First-principles data

trigonal Sc2InN3 (P-3m1) (under 4 GPa pressure) was studied in PET-MAD-S 1.6+D3(BJ) (machine-learned potential), where its atomic volume equals 11.3 A^3/atom.

Within DFT (r2SCAN), antifluorite Li2Te (biaxially strained by -0.5% in the (001) plane) (remark: without LO-TO splitting) is found to have a highest optical phonon frequency at Γ of 305 cm⁻¹.